DFT results

Formula	System	Theory	Remark	Adsorption energy (negative if bound) [eV]
NH3 adsorbed on F-bearing α-quartz SiO2(0001) (9.7 F per nm²)	adsorbed without dissociation, 0.70/nm²	RPA@PBEsol//r2SCAN+rVV10	not checked against measurements	-0.50